crystal & space group & case & method & remark & result \\
\hline
W$_{5}$Si$_{3}$ & I4/mcm & Si–vacancy pair on the W sublattice & PBEsol + transition-state theory with r2SCAN vibrations & the same calculation in r2SCAN missed its lab check on diffusion in compounds; a lower path may exist & lg D of the defect itself, ⊥ c, 300 °C, D in cm² s⁻¹ -34.4 \\
wurtzite ZnO with Na on 16.7% of the cation sites and Al on 16.7% of the cation sites & - & stress-free, one quasi-random Zn32Na8Al8O48 cell, single domain & r2SCAN+rVV10 & not checked against measurements & piezoelectric stress coefficient e$_{33}$ 1.21 C m⁻²; piezoelectric stress coefficient e$_{31}$ -0.54 C m⁻²; piezoelectric stress coefficient e$_{15}$ -0.45 C m⁻²; piezoelectric modulus e$_{31}$,f of a laterally clamped film -1.22 C m⁻² \\
adsorbed F$_{2}$ on unpassivated Si(100) with a p(2×2) buckled-dimer reconstruction & - & coverage 0.85 per nm², reacted: split into 2 × F (on Si), 1 F-F bond opened & ωB97M-V//r2SCAN+rVV10 & the same calculation in r2SCAN+rVV10 missed its lab check & E$_{ads}$ for reactive adsorption from the gas phase (negative if exothermic) -9.85 eV \\
Pca2_1 Hf$_{0.5}$Zr$_{0.5}$O$_{2}$:W with 12.5% W and 6.25% charge-compensating vacancies, both on the cation sublattice & - & all stresses relaxed to zero, one SQS model Zr$_{14}$Hf$_{12}$W$_{4}$O$_{64}$, homogeneous (not domain-wall) switching with polar and spacer layers swapped & r2SCAN+rVV10 & the polar phase is strongly distorted & average anion displacement during polarization switching, measured against the cations 0.461 Å; effective charge per anion over the polarization reversal path -1.95 e \\